Q: What does EAM (force field) give for Fe₆PtNi [P4/mmm, #123] (+1.5% uniaxial deformation along [110], cell otherwise fixed) (remark: doubtful: it relaxed to a cell whose proportions differ from the given one's by over 8%)?
A: The energy relative to the unstrained cell is 2.026 meV/atom and the uniaxial stress, positive in tension is 3.716 GPa.

Q: What does PET-MAD-S 1.6+D3(BJ) (machine-learned potential) give for TiSi₂O₆ [C222, #21] ((100) biaxial strain, ε_∥ = +2.4%, ε_⊥ = 0)?
A: The energy relative to the unstrained cell is 12.79 meV/atom and the mean in-plane stress, positive in tension is 5.420 GPa.

Task: estimate the MACE-MPA-0 (machine-learned potential) result for lithium nitride hydride (Li₄NH) [I4₁/a, #88] (biaxially strained by +2% in the (100) plane).
Answer: energy relative to the unstrained cell -0.430 meV/atom and mean in-plane stress, positive in tension 1.765 GPa

Task: estimate the MACE-MPA-0 (machine-learned potential) result for TiNbN₂ [P4/mmm, #123] (uniaxial strain ε = -1.6% along [001]).
Answer: energy relative to the unstrained cell 4.719 meV/atom and uniaxial stress, positive in tension -9.493 GPa

Task: estimate the PBE+D3(BJ) result for HfSnO4 [P-3m1] (+2% biaxial strain in the (0001) plane, other dimensions held).
Answer: energy relative to the unstrained cell 12.90 meV/atom and mean in-plane stress, positive in tension 7.546 GPa

Q: What does GGA-PBEsol give for ordered PbS₀.₅Se₀.₅ [P4/nmm, #129] (uniaxial strain ε = -2.4% along [001]) (remark: doubtful)?
A: The energy relative to the unstrained cell is 7.880 meV/atom.

Task: estimate the PET-OMat-S (machine-learned potential) result for CaSnPbCl₆ [P312, #149] (biaxially strained by +1.2% in the (0001) plane).
Answer: energy relative to the unstrained cell 0.938 meV/atom and mean in-plane stress, positive in tension 0.389 GPa

Task: estimate the PET-MAD-S 1.6 (machine-learned potential) result for Ta₂NbWC₄ [R3m, #160] (sheared by +1.5% between the [11̄00] and [112̄0] axes).
Answer: energy relative to the unstrained cell 1.011 meV/atom and shear stress 2.094 GPa